r2SCAN+rVV10 run on bare TiO₂ rutile (110) surface, surface Ti atom (bonded to 5 O, and to C of the adsorbate; 0.9 Å below the adsorbate-free surface's top heavy atom) beside the adsorbed product of the step InMe3 → InMe2* + Me*, coverage 0.87 × 10¹⁴ cm⁻² (remark: the product may have lower forms) finished: shortest Ti–O bond length = 1.94 Å, distance from Ti to its farthest bonded O neighbor = 2.37 Å, length of the Ti-C bond to the adsorbed species = 2.07 Å